[DFT-PBEsol] tetragonal ordered Zr0.25Ti0.75Se2 (space group P-4m2, #115), biaxially strained by +2% in the (100) plane: lattice constant c = 10.51 Å, density = 5.166 g/cm³, mean distance to the nearest neighbour = 2.522 Å, shortest distance from Ti to its first shell of neighbours = 2.484 Å, longest distance from Ti to its first shell of neighbours = 2.606 Å, strain normal to the (100) plane = -0.481 %
[PBE+U] Sr3RuCrO7 (space group Amm2): formation energy = -2.58 eV/atom